Compound  Symmetry  System  Functional  Remark  VBM depth below vacuum [eV]
paratellurite (tellurium dioxide)  -  (101) surface, d_slab = 8.1 Å  TM  -  6.07
YBiO4  P2/c  (001) surface, 10.9 Å film  DFT (LDA)  -  7.55
Sr2BiI  R-3m  (11-20) surface, 9.7 Å film  DFT-HSE06  -  3.93
Rb2CaZn2S4  C2/m, No. 12  (010) surface, d_slab = 7.9 Å  N12-SX  -  4.77
stannite copper cadmium germanium sulfide  -  (100) surface, d_slab = 8.2 Å  DFT-r2SCAN  -  5.81
AgAuAl2O4  P-6m2, No. 187  (11-20) surface, d_slab = 5.8 Å  DFT-PBEsol  -  4.56
hexagonal diamond silicon  -  (10-11) surface, slab thickness 10.3 Å, H-passivated  HSE12s  -  5.02
ordered W0.5Mo0.5S2  Cmm2, No. 35  2D form, thickness of 3 layers  HSE06+D3(BJ)  -  5.73
lithia  Pnma, No. 62  (010) surface, d_slab = 9.3 Å  HSE12s  -  4.84
BeGeN2  Pna21, No. 33  (100) surface, d_slab = 7.7 Å  DFT-PBEsol  -  5.50
KGaH2  Cmcm, No. 63  (001) surface, d_slab = 13.5 Å  HISS  -  2.89
Na4HgP2  R-3m, No. 166  (11-20) surface, d_slab = 12.4 Å  revTPSS  -  3.50
VMoNbS6  Cm  sheet, 1 layer  optB88-vdW  -  6.10
Hf2SnSe5Te  Cm, No. 8  2D form, 1L nanosheet  r²SCAN+D3(BJ)  doubtful  5.67
BaAgSbSe3  P21/m, No. 11  (010) surface, d_slab = 10.6 Å  BLYP  -  4.13
MnSbSe2Br  Pnma, No. 62  (001) surface, d_slab = 12.7 Å  r²SCAN+rVV10  not the ground state  4.99
Rb2SrSn2Se4  C2/m, No. 12  (010) surface, d_slab = 8.4 Å  HISS  -  4.55
CdHg3Se2Te2  R3m, No. 160  (11-20) surface, d_slab = 11.2 Å  BEEF-vdW  -  5.36
LiSrBi  Pnma  (100) surface, 8.1 Å film  MVS  -  4.11
LiSn3BiTe5  R3m, No. 160  (11-20) surface, d_slab = 4.4 Å  DFT-HSE06  -  5.06
Pb4O2SBr2  C2/m, No. 12  2D form, thickness of 2 layers  vdW-DF-cx  -  5.47
ordered MoSe0.5S1.5  -  2D form  SCAN  doubtful  6.22
Hg2Zn3S4Se  I-4m2  (100) surface, 3.9 Å film  HISS+SOC  -  6.56
Cu2GeSSe2  Cmc21, No. 36  (100) surface, d_slab = 11.5 Å  BLYP  -  4.51
BaSiSe3  C2/m, No. 12  (001) surface, d_slab = 21.3 Å  vdW-DF3-opt1  -  5.11
PtNiS4  P2/m, No. 10  2D form, 1L nanosheet  DFT (LDA)  -  6.30
HgGeSe  Pmn21, No. 31  (100) surface, d_slab = 11.6 Å  DFT-PBEsol  -  4.59
CoTeBr  C2/m, No. 12  2D form, thickness of 5 layers  r²SCAN+rVV10  -  5.37
Hg2Zn3Se3Te2  R3m, No. 160  (11-20) surface, d_slab = 8.5 Å  DFT-PBEsol  -  5.31
BaMgS2  Pmmn, No. 59  (001) surface, d_slab = 9.4 Å  mBEEF  -  4.78
CsKPdH4  I-4m2, No. 119  (100) surface, d_slab = 12.1 Å  DFT-HSE06  -  5.20
MgPbSnSe3  P3m1  (11-20) surface, 6.2 Å film  WC  -  4.63